{"compound": "Ba3CaAu", "space_group": "Pm-3m", "method": "r²SCAN", "elastic tensor component C11 [GPa]": 29.9, "elastic tensor component C12 [GPa]": 10.2, "elastic tensor component C44 [GPa]": 8.0}
{"compound": "Y2PdAu", "space_group": "P2_1/m", "method": "r²SCAN", "elastic tensor component C44 [GPa]": 37.4, "elastic tensor component C55 [GPa]": 23.4, "elastic tensor component C66 [GPa]": 35.4, "elastic tensor component C15 [GPa]": 5.3, "elastic tensor component C25 [GPa]": 4.4, "elastic tensor component C35 [GPa]": 1.0}
{"compound": "Ba2Co2Ge2C", "space_group": "P-1", "method": "r²SCAN", "elastic tensor component C11 [GPa]": 127, "elastic tensor component C12 [GPa]": 39.8, "elastic tensor component C13 [GPa]": 34.1, "elastic tensor component C22 [GPa]": 134, "elastic tensor component C23 [GPa]": 27.8, "elastic tensor component C33 [GPa]": 63.4}
{"compound": "Na5Co2S5", "space_group": "I4mm", "method": "r²SCAN", "elastic tensor component C11 [GPa]": 59.3, "elastic tensor component C12 [GPa]": 17.2, "elastic tensor component C13 [GPa]": 19.5, "elastic tensor component C33 [GPa]": 54.9, "elastic tensor component C44 [GPa]": 12.6, "elastic tensor component C66 [GPa]": 11.4}
{"compound": "KScP2S6", "space_group": "Fdd2", "method": "r2SCAN+rVV10", "remark": "elastically unstable", "elastic tensor component C44 [GPa]": 10.5, "elastic tensor component C55 [GPa]": -5.6, "elastic tensor component C66 [GPa]": 12.1}
{"compound": "Ba2PN3", "space_group": "P-1", "method": "r²SCAN", "elastic tensor component C45 [GPa]": -0.5, "elastic tensor component C46 [GPa]": 0.7, "elastic tensor component C56 [GPa]": -7.6}
{"compound": "K2Mg2TeO6", "space_group": "C2/m", "method": "r²SCAN", "elastic tensor component C11 [GPa]": 179, "elastic tensor component C12 [GPa]": 62.5, "elastic tensor component C13 [GPa]": 21.7, "elastic tensor component C22 [GPa]": 207, "elastic tensor component C23 [GPa]": 26.3, "elastic tensor component C33 [GPa]": 146}
{"compound": "Rh2In5", "space_group": "C2/m", "method": "r²SCAN", "elastic tensor component C46 [GPa]": 4.3}
{"compound": "β-K2SO4-type dibarium silicate", "method": "r²SCAN", "elastic tensor component C11 [GPa]": 165, "elastic tensor component C12 [GPa]": 56.3, "elastic tensor component C13 [GPa]": 54.8, "elastic tensor component C22 [GPa]": 128, "elastic tensor component C23 [GPa]": 47.3, "elastic tensor component C33 [GPa]": 120}
{"compound": "Ni2Pd4P3", "space_group": "Amm2", "method": "r²SCAN", "elastic tensor component C11 [GPa]": 194, "elastic tensor component C12 [GPa]": 154, "elastic tensor component C13 [GPa]": 118, "elastic tensor component C22 [GPa]": 250, "elastic tensor component C23 [GPa]": 153, "elastic tensor component C33 [GPa]": 185}
{"compound": "SrMgCu", "space_group": "C2/m", "method": "r²SCAN", "elastic tensor component C46 [GPa]": 3.1}
{"compound": "TaRh6Zn5", "space_group": "Cmmm", "method": "r²SCAN", "elastic tensor component C44 [GPa]": 110, "elastic tensor component C55 [GPa]": 107, "elastic tensor component C66 [GPa]": 56.4}